Calculated properties

Formula; Symmetry; Case; Theory; Remark; Result
Y3GaAlSb5; R3m; -; DFT-r2SCAN; -; calculated Eg 0.55 eV
Al2B3N5; I-4m2; P = 2 GPa; PET-OMat-S (machine-learned potential); -; volume 7.6 Å³ per atom
BeCd3SeTe3; Cm; -; DFT-r2SCAN; -; volume 30.2 Å³ per atom
VAl; Cm; -; DFT (LDA); -; D(E) averaged from about 0.2 eV below to about 0.2 eV above EF 0.777 states/eV per atom
CoNi2In3; P4/mmm; -; DFT-r2SCAN; -; min. optical phonon freq. at Γ (imag. as negative) 83.50 cm⁻¹
Li2BaSrP2; Imm2; -; DFT-PBEsol; -; volume 23.2 Å³ per atom
BaPdZn2; R-3m; biaxial ε∥ = +1.2%, (0001) plane; DFT-r2SCAN; -; strain perpendicular to the (0001) plane -0.691 %
C2F4; P21/c; P = 4 GPa; HSE06+D3; doubtful: two programs disagree under rVV10; calculated Eg 6.92 eV
Ta2O5; Pmmn; ε_[010] = +1.5%, uniaxial; DFT-r2SCAN; -; "maximum first-shell bond length around oxygen 2.235 Å; mean transverse normal strain -0.501 %"
ScZn2In; P4/mmm; -; DFT-PBEsol; -; "D(E) averaged from about 0.2 eV below to about 0.2 eV above EF 0.608 states/eV per atom; average Fermi velocity 5.720 10⁵ m/s; modulus of rigidity (Hill average) 45.88 GPa; E_VRH 115.9 GPa; stiffness matrix element C11 128.1 GPa; stiffness matrix element C12 58.19 GPa"
post-perovskite MgGeO3; Cmcm; -2% biaxial strain in the (010) plane; DFT-r2SCAN; -; "energy relative to the unstrained structure 11.81 meV atom⁻¹; average in-plane stress (σxx + σyy)/2 (tensile > 0) -10.80 GPa"
Gd2Si2O7; C2/m; P = 10 GPa; DFT-HSE06; -; maximum site-projected spin moment 6.917 μB